Computed values

According to r²SCAN, the (100) surface of PtAu (space group Cmmm) (9.7 Å film) has a work function of 4.96 eV.

According to PBEsol, Ni3CuAl3(11-20) (space group R3m) (6.7 Å thin film) has a work function of 4.37 eV.

At the PBEsol level, Ti2Co2Pd(100) (space group P4/mbm) (10.1 Å thin film) shows a work function of 4.03 eV.

At the vdW-DF2 level, VCr7(100) (space group I4/mmm) (10.0 Å thin film) shows a work function of 4.97 eV.